Simulation summary

r²SCAN+rVV10 predicts that Ta2CSe2 [P-3m1, #164] has a layer exfoliation energy of 25.3 meV Å⁻², an exfoliation energy of 48 meV per atom, a single-layer electronic density of states at the Fermi energy of 0.16 per eV per atom, a Φ_monolayer of 5.04 eV and a vertical distance between the top and bottom atoms of a layer of 5.84 Å.
r²SCAN+rVV10 gives LaGeI [P-3m1, #164] a layer exfoliation energy of 13.8 meV Å⁻², an exfoliation energy of 38 meV per atom, a single-layer electronic density of states at the Fermi energy of 0.38 per eV per atom, a Φ_monolayer of 4.18 eV and a vertical distance between the top and bottom atoms of a layer of 8.30 Å.
r²SCAN+rVV10 gives InSnS2Br [P21/m] a layer exfoliation energy of 19.5 meV Å⁻², an exfoliation energy of 85 meV per atom and a monolayer ionization energy of 6.42 eV.
r²SCAN+rVV10 gives Cu2RuO5 (copper ruthenium oxide) [P4mm, #99] a layer exfoliation energy of 9.4 meV Å⁻², an exfoliation energy of 34 meV per atom, an exfoliation energy for a more favorable stacking order of 11.6 meV Å⁻² and an electrostatic potential step across the monolayer of 0.87 eV.
r²SCAN+rVV10 predicts that GeS [Cmcm, #63] has a layer exfoliation energy of 30.9 meV Å⁻², an exfoliation energy of 114 meV per atom, a monolayer ionization energy of 4.75 eV, a χ (monolayer) of 3.20 eV and a vertical distance between the top and bottom atoms of a layer of 2.41 Å.
r²SCAN+rVV10 gives CoVSe4 [Cm] a layer exfoliation energy of 24.0 meV Å⁻², an exfoliation energy of 78 meV per atom, an electrostatic potential step across the monolayer of 0.01 eV, a vertical distance between the top and bottom atoms of a layer of 3.27 Å and a bulk interlayer spacing of 5.93 Å.
r²SCAN+rVV10 predicts that intermetallic BaSrNiZn [R3m, #160] has a layer exfoliation energy of 41.4 meV Å⁻², an exfoliation energy of 165 meV per atom, a single-layer electronic density of states at the Fermi energy of 0.86 per eV per atom, an electrostatic potential step across the monolayer of 0.11 eV and a vertical distance between the top and bottom atoms of a layer of 4.09 Å.
r²SCAN+rVV10 predicts that BiSe2 (bismuth selenide) [C2/m, #12] has a layer exfoliation energy of 17.7 meV Å⁻², an exfoliation energy of 96 meV per atom and a monolayer ionization energy of 5.62 eV.